Computed values

Within r2SCAN+D3(BJ)-ATM, a sheet of InSbS2Se (space group P21/m) (2 layers) is found to have an ionization potential of 5.99 eV. Within BLYP, a neutral nickel monovacancy (V_{Ni}) in BaCa2LaNi (space group P4/mmm, no. 123) (30-atom cell, from the pure elements) (remark: doubtful: it includes the strain energy of another functional's geometry) is found to have an E_f of 0.87 eV. Within PBEsol, Ni4CuSn (space group C2/m, no. 12) is found to have a density of states within about 0.2 eV of the Fermi energy of 0.823 states/eV per atom. Sb substituting for Se in BeCu2GeSe4 (space group I-42m) (1 in 16) was studied in HSE06, where its density of states within about 0.4 eV of the Fermi energy equals 0.061 states/eV per atom. SnHg3Se4 (space group Pmn21) was studied in rev-vdW-DF2 (remark: doubtful), where its orientationally averaged effective hole mass (harmonic average) equals 0.717 m_e. Within r2SCAN+D4, B2 BeCu (remark: doubtful: it includes the strain energy of another functional's geometry) is found to have a formation enthalpy of -0.10 eV/atom. Within PET-MAD-S 1.6 (machine-learned potential), TaAu5 (space group C2/m, no. 12) (remark: without LO-TO splitting) is found to have a top zone-centre optical mode of 151 cm-1. BaSc2Ni9 (space group R-3m, no. 166) was studied in SevenNet-l3i5 (machine-learned potential), where its shear modulus (VRH average) equals 42.50 GPa, its E_VRH equals 114.5 GPa, its c11 equals 170.1 GPa, its c12 equals 100.3 GPa, its c13 equals 95.57 GPa and its c33 equals 208.3 GPa. The (10-10) surface of UBi2O6 (space group P-3m1) (10.0 Å film) was studied in HSE06, where its electron affinity χ equals 3.76 eV. Within r2SCAN+D3(BJ), ordered InSe0.625S0.375 (space group Cm, no. 8) is found to have an average volume per atom of 28.5 Å^3/atom. A (10-11) film of AgCu2Sn4 (about 7 Å thick (on the ordered crystal's own axes), with In for the outermost Sn) was studied in HSE06, where its work function Φ equals 3.94 eV. Within r2SCAN, Ca2PF (010) (space group Pmmn, no. 59) (8.5 Å film) is found to have a computed bandgap of 0.58 eV.